RPBE on rescaled r2SCAN geometries run on TiAl in P4/mmm, #123, unsupported (110) film with a thickness of 2.95 nm, made, four-atom-cell indexing, 21 atomic layers, symmetric Al termination, T = 300 K, current direction [1-10] (remark: not checked against measurements; functionals differ widely on its moments) finished: ballistic conductance per width (Fermi level shifted by -0.2 eV) = 27.9 G₀/nm, ballistic conductance per width (Fermi level shifted by -0.1 eV) = 28.4 G₀/nm, ballistic conductance per width (Fermi level shifted by +0.1 eV) = 27.5 G₀/nm, ballistic conductance per width (Fermi level shifted by +0.2 eV) = 26.3 G₀/nm
RPBE on rescaled r2SCAN geometries run on Nb3Al in Pm-3n, free-standing 0.2 nm thick (100) film, 1 atomic layer, both faces Al/Nb-terminated, 300 K, current along the more conductive in-plane <100> axis (remark: not checked against measurements; functionals differ widely on its moments) finished: ballistic conductance per width = 2.94 G₀/nm, ballistic conductance per cross-sectional area = 1.16 ×10¹⁵ S/m², ratio to the bulk's ballistic conductance per area = 1.21, ratio to the bulk's conductivity (at the same constant relaxation time) = 3.62, share of the ballistic conductance in the majority spin channel = 41 %
r²SCAN run on PtSi in Pnma, #62, unsupported (100) film with a thickness of 1.68 nm, made, [001] transport at 300 K, 24 atomic layers, two Si-terminated surfaces with an as-cut outer Si–Pt interlayer distance of 0.96 Å (remark: not checked against measurements) finished: ballistic conductance per width (Fermi level shifted by -0.2 eV) = 8.28 G₀/nm, ballistic conductance per width (Fermi level shifted by -0.1 eV) = 8.30 G₀/nm, ballistic conductance per width (Fermi level shifted by +0.1 eV) = 7.66 G₀/nm, ballistic conductance per width (Fermi level shifted by +0.2 eV) = 7.66 G₀/nm
PBEsol + non-self-consistent spin-orbit coupling on rescaled r2SCAN geometries run on IrSi in Pnma, #62, unsupported (001) film with a thickness of 1.26 nm, made, [100] transport at 300 K, 16 atomic layers, two Si-terminated surfaces with an as-cut outer Si–Ir interlayer distance of 0.89 Å (remark: not checked against measurements) finished: ballistic conductance per width (Fermi level shifted by -0.2 eV) = 3.78 G₀/nm, ballistic conductance per width (Fermi level shifted by -0.1 eV) = 3.48 G₀/nm, ballistic conductance per width (Fermi level shifted by +0.1 eV) = 3.45 G₀/nm, ballistic conductance per width (Fermi level shifted by +0.2 eV) = 3.23 G₀/nm
RPBE on rescaled r2SCAN geometries run on AuAl2 in Fm-3m, #225, unsupported (100) film with a thickness of 0.8 nm, made, 5 atomic layers thick, Al-terminated top and bottom, current in the [001] direction at 300 K (remark: not checked against measurements) finished: ballistic conductance per width (Fermi level shifted by -0.2 eV) = 9.35 G₀/nm, ballistic conductance per width (Fermi level shifted by -0.1 eV) = 10.1 G₀/nm, ballistic conductance per width (Fermi level shifted by +0.1 eV) = 10.1 G₀/nm, ballistic conductance per width (Fermi level shifted by +0.2 eV) = 9.84 G₀/nm
RPBE on rescaled r2SCAN geometries run on NiSi in Pnma, #62, unsupported (001) film with a thickness of 1.11 nm, made, 16-atomic-layer slab, both surfaces Si-terminated, unrelaxed spacing of 0.59 Å to the subsurface Ni layer, ordered F adlayer (5.9 atoms/nm²) on the top surface, T = 300 K, transport along [100] (remark: not checked against measurements) finished: ballistic conductance per width = 6.55 G₀/nm, ballistic conductance per cross-sectional area = 0.449 ×10¹⁵ S/m², ratio to the bulk's ballistic conductance per area = 0.704, ratio to the bulk's conductivity (at the same constant relaxation time) = 0.449, ratio to the clean film's ballistic conductance (along the same crystal direction) = 1.10
r²SCAN run on Pt2Al3 in P-3m1, #164, unsupported (10-10) film with a thickness of 1.17 nm, made, 10 atomic layers thick, Al-terminated top and bottom, current in the [1-210] direction at 300 K (remark: not checked against measurements) finished: ballistic conductance per width = 5.26 G₀/nm, ballistic conductance per cross-sectional area = 0.349 ×10¹⁵ S/m², ratio to the bulk's ballistic conductance per area = 0.722, ratio to the bulk's conductivity (at the same constant relaxation time) = 0.709
PBEsol on rescaled r2SCAN geometries run on NbAs in I4_1md, #109, unsupported (100) film with a thickness of 0.69 nm, made, 4 atomic layers thick, top surface covered by an ordered oxygen overlayer at 2.4 atoms nm⁻², T = 300 K, current ∥ [001] (remark: not checked against measurements; a slightly lower magnetic state may exist) finished: ballistic conductance per width = 1.40 G₀/nm, ballistic conductance per cross-sectional area = 0.158 ×10¹⁵ S/m², ratio to the bulk's ballistic conductance per area = 7.13, ratio to the bulk's conductivity (at the same constant relaxation time) = 5.14